Within DFT-PBE, a neutral vacant Sb site (VSb) (site 3 of 4) in InGa5As2Sb4 (space group P1) (24 atoms/cell) is found to have a theoretical E_gap (HOMO-LUMO) of 0.000 eV.

Substitutional Bi on the Te site (BiTe) (site 3 of 3) in Rb2TeS (space group P3) (1 in every 9 substituted) was studied in HSEsol, where its theoretical E_gap (HOMO-LUMO) equals 0.811 eV, its M_tot per cell equals 1 Bohr magnetons and its max. atomic spin moment m_s equals 0.448 Bohr magnetons.

InAlPSb (space group Pmm2) was studied in WC, where its theoretical E_gap (HOMO-LUMO) equals 0.117 eV.

Within DFT-HSE06, a neutral Mo vacancy in SnMoS4 (space group P-6m2) (under +2.4% of biaxial strain in the (0001) plane, 24-atom cell) (remark: doubtful: the moment doesn't fit the electron count, so bands are partly filled on this k-mesh) is found to have a theoretical E_gap (HOMO-LUMO) of 0.000 eV, a M_tot per cell of 1.5 Bohr magnetons and a max. atomic spin moment m_s of 0.192 Bohr magnetons.

Within r2SCANh, substitutional N on the O site (NO) (site 8 of 10) in Ta3NbO10 (space group Pm) (10% N doping) is found to have a theoretical E_gap (HOMO-LUMO) of 1.288 eV.

Within DFT-PBEsol, a neutral vacant Si site (VSi) (site 3 of 3) in Si3Ge7 (space group R3m) (40 atoms/cell) is found to have a theoretical E_gap (HOMO-LUMO) of 0.000 eV.

Within r2SCAN+rVV10, a neutral vacant B site (VB) in B2SbAs (space group P-4m2) (32 atoms/cell) is found to have a theoretical E_gap (HOMO-LUMO) of 0.000 eV.

A neutral vacant Se site (VSe) (site 4 of 4) in MoSSe (space group P3m1) (36 atoms/cell) was studied in PBE+D3(BJ), where its theoretical E_gap (HOMO-LUMO) equals 0.000 eV.

Within PBE0, V substituting for Ti in TiGeO4 (space group C2/c) (1 in 4) is found to have a theoretical E_gap (HOMO-LUMO) of 3.684 eV, a M_tot per cell of 1 Bohr magnetons and a max. atomic spin moment m_s of 1.025 Bohr magnetons.

A neutral vacant O site (VO) (site 1 of 4) in Mg7ZnO8 (space group P2/m) (32 atoms/cell) was studied in WC, where its theoretical E_gap (HOMO-LUMO) equals 1.272 eV.

Within rev-vdW-DF2, a neutral vacant Te site (VTe) in 2H-MoTe2 (24 atoms/cell) is found to have a theoretical E_gap (HOMO-LUMO) of 0.130 eV.

Mn substituting for Ti in D019 Ti3Ga (space group P63/mmc) (1 in 18) was studied in r2SCAN+rVV10 (remark: doubtful: the moment doesn't fit the electron count, so bands are partly filled on this k-mesh), where its theoretical E_gap (HOMO-LUMO) equals 0.000 eV.

Within PBE+D3(BJ), substitutional Sb on the Se site (SbSe) (site 1 of 4) in Cd3Se2Te (space group P3m1) (25% Sb doping) is found to have a theoretical E_gap (HOMO-LUMO) of 0.000 eV.

Within DFT-PBEsol, a neutral vacant As site (VAs) in In3Sb2As (space group P21) (24 atoms/cell) is found to have a theoretical E_gap (HOMO-LUMO) of 0.000 eV.

A neutral vacant Te site (VTe) in WSTe (space group P-6m2) (24 atoms/cell) was studied in DFT-PBE, where its theoretical E_gap (HOMO-LUMO) equals 0.000 eV.

Within DFT-HSE06, substitutional Cd on the In site (CdIn) (next to 1 In and 3 Se) in In2SeS (space group P-6m2) (1 in every 16 substituted) is found to have a theoretical E_gap (HOMO-LUMO) of 0.000 eV.